DFT results

When tetraisopropoxohafnium adsorbed on W (110), bare (1.48 nm² cell) is calculated with rev-vdW-DF2//r2SCAN+rVV10 (remark: this method missed its lab check on desorption), the molecular E<sub>ads</sub>, negative for exothermic adsorption is -3.39 eV.
We ran TASK on r2SCAN+rVV10 geometries on an orthorhombic (Pca2_1) Hf<sub>0.5</sub>Zr<sub>0.5</sub>O<sub>2</sub>(001) ferroelectric capacitor with Mo(110) electrodes at zero bias (8 cation planes thick, ordered alloy, bcc Mo strained to fit the film, abrupt single-domain model, polarization counted from cubic fluorite, with 1/2 O added and 1/2 H added for each outermost cation at its top interface, at the bottom electrode) (remark: the same calculation in r2SCAN+rVV10 missed its lab check; includes any change in the interface's bonding) and found that its change in electron Schottky barrier height on polarization reversal (P away from minus toward the electrode) is 0.19 eV.
We ran r²SCAN on a C<sub>N</sub> center in boron nitride (#216) (charge -1) and found that its C-B bond length (4 nearest B atoms) is 1.55 angstrom and its radial force constant k<sub>r</sub> between C and each of its 4 nearest B neighbours is 16.7 eV/Å².
We ran harmonic transition-state theory on RPBE//rev-vdW-DF2 on the reaction CHNH* → HCN* + H* on Si/Ti-terminated C54-TiSi2(131) (axes a < b < c) (remark: the surface itself rearranges) and found that its log10 k<sub>b</sub> (s⁻¹ per site, unit coverages) at 300 °C is 7.6.
When HfCl4 adsorbed on a full inhibitor layer of acetic acid (bound by AcOH + OH* → C2H3O2* + H2O; 6.7 per nm²) on amorphous HfO2 with 6.7 OH per nm² (1.19 nm² cell) is calculated with transition-state theory on optB88-vdW//r2SCAN+rVV10 (remark: not checked against measurements; one patch of a glass that a learned potential made; with estimated vibrations), the Arrhenius E<sub>des</sub> for intact molecular desorption at 250 °C is 1.45 eV, the log10 of the molecular desorption rate constant in s⁻¹ at 150 °C is 1.4, the log10 of the molecular desorption rate constant in s⁻¹ at 250 °C is 4.7 and the log10 of the molecular desorption rate constant in s⁻¹ at 350 °C is 6.9.
When SiCl<sub>3</sub>F_ad → SiCl<sub>2</sub>F_ad + Cl_ad on PtSi (011) (Si-terminated, axes b < a < c) is calculated with rev-vdW-DF2, the d(Si–Cl) at the transition state for the bond being cleaved is 2.11 angstrom, the magnitude of the imaginary vibrational wavenumber at the saddle point, slab kept rigid is 57 1/cm, the q<sub>Bader</sub>(ads) at the TS is -0.27 e and the zero-point energy contribution to the forward activation barrier is -0.02 eV.
When a Zn atom (bonded to 5 O; 3.64 Å from the defect) at interstitial H (charge +1; as a hydroxyl; nearest metals Zn at 2.2 Å, In at 2.5 Å, In at 2.6 Å, In at 2.7 Å and In at 2.9 Å) in a-In–Ga–Zn–O with cation ratio In:Ga:Zn = 10:1:1 is calculated with HSE06 on r2SCAN geometries (remark: such values missed their lab check; a learned potential made the glass), the C_Q (e²qQ/h) of ⁶⁷Zn is 20.1 MHz.
When the reaction Rh* + Hacac(g) → Rh(acac)* + 0.5 H2(g) at the added Rh atom (originally bonded to 3 Rh) on Rh(111) with an adatom (1.55 nm² cell) is calculated with r2SCAN+rVV10 (remark: not checked against measurements; r2SCAN+rVV10's magnetism here may be an artefact), the reaction energy of the ligand's uptake is -1.72 eV.
When an N atom (bonded to 2 C, and to Si of the surface) of intact adsorbed pyridine on amorphous Si3N4 with 4.3 NH2 and 4.3 NH per nm² (coverage 0.86 per nm²) is calculated with r2SCAN ΔSCF on r2SCAN+rVV10 geometries (remark: not checked against measurements; one small patch, and a learned potential made the glass; the surface is metastable, as it has a lower form; less sure, as electrons probably drifted into a level that the hole pulls down), the core-level N 1s binding-energy shift (relative to N bonded to 2 C in gaseous pyridine) is -0.44 eV and the final-state (screening) part of the N 1s shift (relative to N bonded to 2 C in gaseous pyridine) is -1.53 eV.
We ran transition-state theory on RPBE//r2SCAN+rVV10 on the reaction O-Zr(C5H5)(NMe2)2* + NH3 → O-Zr(C5H5)(NH2)(NMe2)* + HNMe2 (co-reactant's ligand exchange; following O-H* + ZrCp(NMe2)3 → O-Zr(C5H5)(NMe2)2* + HNMe2; the grafted Zr is bonded to one O of the surface) on α-cristobalite SiO<sub>2</sub>(101) with 4.9 single Si-OH groups per nm² (1.63 nm² cell) (remark: r2SCAN+rVV10 missed its lab check on barriers; a barrierless path may exist; a higher saddle may lie on the way; a lower path may exist; other bonds change too; the products lie above the transition state) and found that its common logarithm of the barrier-crossing frequency per free site, in s⁻¹, from the gas at 1 Torr and 100 °C is -10.7, its common logarithm of the barrier-crossing frequency per free site, in s⁻¹, from the gas at 1 Torr and 200 °C is -8.3, its common logarithm of the barrier-crossing frequency per free site, in s⁻¹, from the gas at 1 Torr and 300 °C is -6.6 and its common logarithm of the barrier-crossing frequency per free site, in s⁻¹, from the gas at 1 Torr and 400 °C is -5.5.
When the gas-phase reaction SiH2Cl2 + H2O → SiH2Cl(OH) + HCl is calculated with ωB97M(2)//PBE0-D3(BJ), the ΔH_298K for the reaction is -9.4 kJ/mol.
We ran r2SCAN+rVV10 on the etch step *CuBr + *Br → CuBr2(g) (the Cu is an adatom, and takes Br from the terrace) on Cu(111) with 1.1 Br per nm² on its terrace (0.88 nm² cell) (remark: not checked against measurements; the open-shell product is less sure) and found that its reaction energy to the separated products is 3.47 eV and its reaction energy of the product desorption step is 3.51 eV.